DFT results

r²SCAN run on Cu2Mg11Zn15Te27 (space group R3m) finished: incompressibility = 45 GPa
r2SCAN+rVV10 run on K3NbTeS3 (space group Pnma) finished: incompressibility = 17 GPa
r2SCAN+U run on Cu2Ti5O12 (space group P21/c) finished: incompressibility = 201 GPa
r²SCAN run on ordered Mg0.6Zn0.4O (space group C2/m) finished: incompressibility = 176 GPa
r²SCAN run on BeCoAlO4 (space group Pnma) finished: incompressibility = 246 GPa
PBEsol run on KZn7Pd7NbF48 (space group P1) finished: incompressibility = 31 GPa
r²SCAN run on B9C3N8 (space group P-4m2) finished: incompressibility = 387 GPa
r²SCAN run on Ag3V4S8 (space group Cm) finished: incompressibility = 72 GPa
r²SCAN run on Zn2AlSbSe2 (space group C222) finished: incompressibility = 57 GPa
r²SCAN run on UFeAs (space group Pnma) finished: incompressibility = 101 GPa
r2SCAN+rVV10 run on CaMgBiI (space group P3m1) finished: incompressibility = 32 GPa
r2SCAN+rVV10 run on Hg2Mo3I5Br3 (space group P-1) finished: incompressibility = 16 GPa
r2SCAN+rVV10 run on MgSc2HfTe6 (space group Fdd2) finished: incompressibility = 40 GPa
r²SCAN run on CaBeGe (space group P4/nmm) finished: incompressibility = 61 GPa
r2SCAN+rVV10 run on IrN4F2 (space group I4_1/a) finished: incompressibility = 15 GPa
r²SCAN run on GdAsO4 (space group P21/c) finished: incompressibility = 120 GPa
r²SCAN run on quadruple perovskite YCu3V4O12 finished: incompressibility = 237 GPa
r2SCAN+rVV10 run on TiWCS2 (space group P3m1) finished: incompressibility = 83 GPa
r²SCAN run on Ca6Mg23 (space group Fm-3m) finished: incompressibility = 33 GPa
r²SCAN run on YAl15N16 (space group P-42m) finished: incompressibility = 200 GPa
r²SCAN run on Ti18Mo6N23 (space group Pmmm) finished: incompressibility = 305 GPa
r²SCAN run on ordered Ge0.5Si0.5SbAs (space group P3m1) finished: incompressibility = 21 GPa
r2SCAN+rVV10 run on CsTh2Zr3N6 (space group P-3m1) finished: incompressibility = 154 GPa
r2SCAN+U+rVV10 run on Li4Cr5F30 (space group P-1) finished: incompressibility = 25 GPa